Computed values

monoclinic HfO2 (space group P21/c), In on Hf's site next to a vacancy of O, on the O site with 3 Hf neighbours at a mean 2.08 Å, net spin 0 μB at charge +1 and 1 μB at charge 0
functional: r2SCAN
remark: one charge is never the lowest (negative U); the host also self-traps holes; such barriers missed their lab check, and real ones can be far lower
E_b,p (classical, CC diagram, q = 0 before capture): 0.61 eV
E_b (Marcus), hole capture, q = 0: 0.52 eV

Sn on In's site beside a vacancy of Se in free-standing monolayer InSe
functional: HSE06
remark: such sites, shapes and spins missed their lab check
μ_spin, net, at charge +2: 1 μ_B
Sn–Se bond length to the nearest neighbor (q = +2): 2.61 Å
Bader (QTAIM) charge of the Sn atom, q = +2: 0.54 e
μ_spin, net, at charge +1: 0.0 μ_B
Sn–Se bond length to the nearest neighbor (q = +1): 2.68 Å
Bader (QTAIM) charge of the Sn atom, q = +1: 0.42 e

Si(100)-2×1 passivated with one OH/H pair per dimer, OH aligned along one side of the row, after OH-to-Cl exchange at 3.4 nm⁻², recoil ejection of Cl from the surface, chlorine at the very top of the slab, attached through 1 Cl–Si bond, recoiling perpendicularly outward, 0 K, 1.18 nm² cell
functional: r2SCAN+rVV10 on r2SCAN geometries
remark: the same calculation in r2SCAN missed its lab check on differences between elements' cohesive energies
single-point removal energy of neutral Cl with no geometry optimization: 4.22 eV

rutile magnesium fluoride (space group P42/mnm), oxygen at the fluorine position
functional: HSE06
remark: not checked against measurements
photoluminescence linewidth at 300 K for recombination of a valence-band hole with the defect in charge state -1: 0.87 eV

clean (110) surface of tungsten, surface W atom (bonded to 10 W, and to S of the adsorbate; level with the adsorbate-free surface's top heavy atom) beside intact adsorbed thiophene, coverage 0.88 × 10¹⁴ cm⁻²
functional: r2SCAN ΔSCF on r2SCAN+rVV10 geometries
remark: its lab check passed, but had no case like this; at best metastable, as a reacted form is lower
W 4f7/2 core-level binding energy (CLBE, Fermi-level reference, aligned to one measured peak): 31.06 eV
W 4f7/2 BE shift from the substrate signal: -0.33 eV
initial-state W 4f7/2 chemical shift referenced to the substrate signal: -0.18 eV
W 4f7/2 final-state shift vs. the substrate line: -0.15 eV

4H-silicon carbide, hydrogen at an interstitial site, ground-state structure at each charge state q
functional: HSE06
remark: not checked against measurements
change in defect formation energy at -1.5% volumetric strain under hydrostatic deformation, charge state +1, Fermi level at the VBM: 42 meV
change in defect formation energy at +1.5% volumetric strain under hydrostatic deformation, charge state +1, Fermi level at the VBM: -41 meV
formation enthalpy change of the defect in charge state +1 with -2% equibiaxial strain in the (001) plane, Fermi energy at the valence-band edge: 153 meV
formation enthalpy change of the defect in charge state +1 with +2% equibiaxial strain in the (001) plane, Fermi energy at the valence-band edge: -2 meV
change in defect formation energy at -1% strain under uniaxial stress along [100] for charge state +1, most favorable orientation, Fermi level at the VBM: 62 meV
change in defect formation energy at +1% strain under uniaxial stress along [100] for charge state +1, most favorable orientation, Fermi level at the VBM: -19 meV

glassy InGaZnO4, Ga atom (bonded to 4 O; 2.58 Å from the defect) at an O vacancy holding two H (charge +2; as one H on metal and a hydroxyl; the missing O was bonded to 1 Ga and 3 Zn; nearest metals Zn at 1.8 Å, Zn at 1.9 Å, Zn at 2.7 Å, Ga at 3.1 Å and In at 3.4 Å)
functional: r2SCAN
remark: not checked against measurements; a learned potential made the glass; without the cell's charged background, about 0.2 eV higher per unit of positive charge; with the core hole its sign may differ
initial-state ΔBE(Ga 1s) vs. the Ga mean in the defect-free film: 0.54 eV
initial-state Ga 1s core-level binding energy shift relative to the same atom in the defect-free structure: 0.33 eV

bulk crystalline Cu2O (space group Pn-3m), etch reaction 1/2 Cu2O(s) + Hacac(g) → Cu(acac)(g) + 0.5 H2O(g)
functional: rev-vdW-DF2//r2SCAN+rVV10
remark: only r2SCAN+rVV10 has a lab check's verdict
net reaction energy per atom removed: 1.73 eV

ZrO2 (polar orthorhombic Pca2₁) doped with Ca on 9.38% of the cation sublattice and charge-balanced by vacancies on 4.69% of O sites, fully relaxed Zr29Ca3O61 supercell, one special quasi-random structure
functional: PBEsol
remark: not checked against measurements; the polar phase is strongly distorted
computed band gap E_g (counting any defect levels): 3.50 eV

cubic boron arsenide (space group F-43m), germanium at the boron position, +1 charge state, excluding phonon scattering by free carriers
functional: HSE06 (partly with r2SCAN force constants) + T-matrix and Boltzmann transport
remark: the same calculation in r2SCAN missed its lab check on dopants that give free carriers; from a small supercell, whose images affect the defect strongly
κ_L at 300 K with 1 × 10¹⁷ defects/cm³: 1590 W/m-K
κ_L at 300 K with 1 × 10¹⁸ defects/cm³: 1370 W/m-K
κ_lat(300 K) at a defect concentration of 1×10¹⁹ cm⁻³: 683 W/m-K
phonon thermal conductivity at 300 K and a defect density of 1 × 10²⁰ cm⁻³: 204 W/m-K
κ_L at 300 K with 1 × 10²¹ defects/cm³: 68.7 W/m-K

gaseous ethanol (EtOH), C atom (bonded to 3 H and C), isolated molecule
functional: HSE06 ΔSCF on r2SCAN+rVV10 geometries
C 1s core-electron binding energy (CEBE) relative to vacuum after calibration to a single measured line: 290.75 eV
C 1s CLS relative to C coordinated to 4 H in an isolated CH4 molecule: -0.09 eV

amorphous phase of In-Ga-Zn-O with 1:3:6 cation stoichiometry, Zn atom (bonded to 5 O; to 4 O without the defect; 2.46 Å from the defect) at interstitial H (charge +1; as a hydroxyl; nearest metals Zn at 2.5 Å, Zn at 2.5 Å, Zn at 2.5 Å, In at 2.6 Å and Zn at 3.1 Å)
functional: LAK on r2SCAN geometries
remark: such values missed their lab check; a learned potential made the glass
QCC C_Q for Zn-67: -10.8 MHz